First-principles data

LaZnCd intermetallic (P63/mmc) by DFT (LDA) -> transverse speed of sound in a polycrystal 1.871 km/s, elastic Debye temperature 218.5 K
TiHfCN (R3m), external pressure of 7.5 GPa by DFT-r2SCAN (remark: without LO-TO splitting) -> highest zone-center phonon frequency 708 cm-1
omega-phase columbium, uniaxial ε_[1-100] = +3%, ε⊥ = 0 by HSEsol -> lowest optical phonon at the zone centre (negative if imaginary) -163.2 cm⁻¹
lanthanum cobalt silicide (La2CoSi) (R3m) by PET-OMat-S (machine-learned potential) (remark: without LO-TO splitting) -> highest zone-center phonon frequency 337 cm-1
Sr4TeSI2 (P2/m) by DFT-HSE06 (remark: without LO-TO splitting) -> highest zone-center phonon frequency 217 cm-1
Pt2Cu3 intermetallic (R-3m) by MEAM (force field) -> bulk modulus 187 GPa
IrCdRbBr4Cl2 (C2) by MACE-MPA-0+D3(BJ) (machine-learned potential) -> bulk modulus 13 GPa
niobium molybdenum silicide (Nb4MoSi) (Cmmm) by DFT-HSE06 -> density of states within about 0.4 eV of the Fermi level 0.505 states/eV per atom, highest zone-centre vibration of the computed cell 330.4 cm⁻¹, energy of mixing from Nb5Si and Mo5Si in the Cmmm structure -17.40 meV/atom
magnesium mercury zinc selenide (MgHg2Zn2Se5) (I-4m2) by vdW-DF-C09 -> mean electron effective mass 0.05 m_e
SnY6SiC2 (Fm-3m) by DFT-HSE06 -> volume 22.6 Å³/atom
ScNa2SbS4 (P2/m) by DFT-PBEsol -> shear modulus (Hill average) 31.69 GPa, Young's modulus (Hill average) 78.60 GPa, Poisson's ratio (Hill average) 0.240, longitudinal speed of sound in a polycrystal 5.251 km/s, transverse speed of sound in a polycrystal 3.071 km/s
boron nitride (BN) (P-6m2) by HSE06+BSE -> binding energy of the lowest direct exciton 0.683 eV, energy of the lowest bright exciton 5.123 eV, refractive index at 589 nm with excitons 2.179; vs lab value: BN (4-coordinated): refractive index = 2.117 (at 589 nm); BN (hexagonal, P63/mmc): exciton binding energy = 130 meV
MgCs2ICl3 (Immm) by PBEsol+D3(BJ) -> highest zone-centre vibration of the computed cell 289.2 cm⁻¹
CuBa2O2F (R-3m) by AM05 (remark: doubtful) -> hole mass (harmonic mean over directions) 5.444 m_e
YLaCN2O2 (P3m1), external pressure of 10 GPa by HISS+SOC -> calculated band gap 5.73 eV
ordered In0.25Al0.75Sb (I-42m), +2% biaxial strain parallel to (100) by DFT-HSE06 -> calculated smallest direct gap 1.394 eV